When Zr substituting for Y in YGe2TaO8 (I-4m2) (1 in 4) is calculated with B3PW91 (remark: doubtful), the total spin magnetic moment of the cell is 0.250 Bohr magnetons and the largest atomic spin magnetic moment is 0.050 Bohr magnetons.
When a neutral Sc vacancy (site 1 of 2) in Sc2H2ClBr3 (P3m1) (32-atom cell) is calculated with r²SCAN+D3(BJ), the total spin magnetic moment of the cell is 1 Bohr magnetons and the largest atomic spin magnetic moment is 0.400 Bohr magnetons.
We ran WC on O-site P (PO) (next to 1 Te) in γ-TeO₂ (1 in every 16 substituted) and found that its total spin magnetic moment of the cell is 1 Bohr magnetons and its largest atomic spin magnetic moment is 0.306 Bohr magnetons.
When Ca-site La (LaCa) in SrCaPI (R3m, rhombohedral) (1 in every 7 substituted) is calculated with WC (remark: doubtful), the total spin magnetic moment of the cell is 0.333 Bohr magnetons and the largest atomic spin magnetic moment is 0.022 Bohr magnetons.
When Ge-site Mo (MoGe) (site 2 of 3) in triclinic CaGe₂O₅ (1 in every 12 substituted) is calculated with DFT (PBEsol), the total spin magnetic moment of the cell is 2 Bohr magnetons and the largest atomic spin magnetic moment is 1.085 Bohr magnetons.
When Si-site Na (NaSi) in α-quartz SiO₂ (16.7% Na-doped) is calculated with PBEsol+SOC (remark: doubtful: the cell's symmetry or starting geometry may have kept it from a lower structure), the total spin magnetic moment of the cell is 3 Bohr magnetons and the largest atomic spin magnetic moment is 0.607 Bohr magnetons.
When Al-site Fe (FeAl) in orthorhombic perovskite ScAlO₃ (1 in every 8 substituted) is calculated with PBEsol+SOC, the total spin magnetic moment of the cell is 0.999 Bohr magnetons, the largest atomic spin magnetic moment is 0.919 Bohr magnetons and the maximum absolute site-resolved orbital moment m_orb is 0.188 Bohr magnetons.
We ran DFT (PBEsol) on WIrCo₂ intermetallic (Ama2, orthorhombic) and found that its total spin magnetic moment of the cell is 5.646 Bohr magnetons and its largest atomic spin magnetic moment is 0.541 Bohr magnetons.
When Ni-site Fe (FeNi) in Ru₃IrNiAl₅ intermetallic (P4mm, tetragonal) (1 in every 4 substituted) is calculated with r2SCAN meta-GGA (remark: doubtful), the total spin magnetic moment of the cell is 2.93 Bohr magnetons and the largest atomic spin magnetic moment is 2.656 Bohr magnetons.
When a neutral O vacancy (6-fold site) in Ba2Sc2O5 (Ima2) (36-atom cell) is calculated with r2SCAN meta-GGA (remark: doubtful), the total spin magnetic moment of the cell is 2 Bohr magnetons.
When Co substituting for Rh in TiIr6Rh (Fm-3m) (1 in 4) is calculated with HISS (remark: doubtful), the total spin magnetic moment of the cell is 0.150 Bohr magnetons.
When As substituting for P in MgCrP2O7 (C2) (12.5% As) is calculated with GAM, the total spin magnetic moment of the cell is 16 Bohr magnetons and the largest atomic spin magnetic moment is 3.779 Bohr magnetons.